1. Al6ZnCa2 (C2/m): PET-MAD-S 1.6 (machine-learned potential) softest optical mode frequency at q = 0 (negative if unstable) 101.5 cm-1
2. ZnHgMg2S4 (P-4m2): DFT-r2SCAN softest optical mode frequency at q = 0 (negative if unstable) 30.88 cm-1
3. Be2Cd2S3Se (Amm2), at 5 GPa: DFT-r2SCAN softest optical mode frequency at q = 0 (negative if unstable) 44.14 cm-1, one-third of the trace of the high-frequency dielectric tensor 5.633, directionally averaged long-wavelength refractive index 2.373
4. Ti6PdCu (Pm-3): DFT-PBEsol softest optical mode frequency at q = 0 (negative if unstable) 143.0 cm-1
5. IrV2C (R3m), +1% uniaxial strain along [11-20], other dimensions held: PET-OMat-S (machine-learned potential) softest optical mode frequency at q = 0 (negative if unstable) 118.5 cm-1
6. K2GeCl6 (I4/m), +1.5% shear strain between [100] and [001]: DFT-r2SCAN softest optical mode frequency at q = 0 (negative if unstable) 22.01 cm-1, one-third of the trace of the high-frequency dielectric tensor 2.829, directionally averaged long-wavelength refractive index 1.682
7. Ag2La (I4/mmm): DFT-r2SCAN softest optical mode frequency at q = 0 (negative if unstable) 91.74 cm-1
8. Ni2In-type CoMnGe, +0.8% biaxial strain in the (10-10) plane: PET-OMat-S (machine-learned potential) softest optical mode frequency at q = 0 (negative if unstable) 101.4 cm-1
9. ordered K2S0.5Se0.5 (R-3m): DFT-PBEsol softest optical mode frequency at q = 0 (negative if unstable) 60.21 cm-1, one-third of the trace of the high-frequency dielectric tensor 3.268, orientation-averaged phonon thermal conductivity at room temperature 2.041 W/mK, basal-plane (⊥ c) lattice thermal conductivity at room temperature 2.062 W/mK, lattice thermal conductivity parallel to c (300 K) 2.000 W/mK, orientation-averaged phonon thermal conductivity at room temperature for isotopically pure material 2.053 W/mK
10. ZnAg2Hf (Fm-3m): rVV10 softest optical mode frequency at q = 0 (negative if unstable) 115.3 cm-1
11. CdSe (P42/mnm): HSE12 softest optical mode frequency at q = 0 (negative if unstable) 17.49 cm-1
12. AlK3P2 (Ibam), +0.8% biaxial strain in the (001) plane: DFT-PBEsol softest optical mode frequency at q = 0 (negative if unstable) 63.82 cm-1
13. SnPb3SeTe3 (P4/mmm), +3% biaxial strain in the (001) plane, other dimensions held: GFN1-xTB (tight binding) softest optical mode frequency at q = 0 (negative if unstable) -116.3 cm-1
14. In4As2NP (Cm): DFT-r2SCAN softest optical mode frequency at q = 0 (negative if unstable) 37.06 cm-1
15. Ca2RbKAsSb (P4mm): PET-OMAD-S (machine-learned potential) softest optical mode frequency at q = 0 (negative if unstable) 44.77 cm-1
16. CuAuAgSbS4 (P222): DFT-HSE06 softest optical mode frequency at q = 0 (negative if unstable) -51.58 cm-1